When Zn2Ag4Si2Se7S (P1) is calculated with PBEsol+U (remark: doubtful: it includes the strain energy of another functional's geometry), the excess enthalpy over a mechanical mixture of Pc Ag2ZnSiS4 and Pc Ag2ZnSiSe4 is 0.142 meV/atom.